Calculated properties

r2SCAN and r2SCAN+rVV10 predicts that SnBa3Te4 (P4/mmm, tetragonal) (remark: has imaginary modes) has an electronic permittivity of 9.31, a refractive index of 3.05, a birefringence of 0.565, a reflectance below the gap of 0.256, an electronic polarisability of 57.0 Å³ per formula unit and a highest polar longitudinal frequency of 150 cm-1.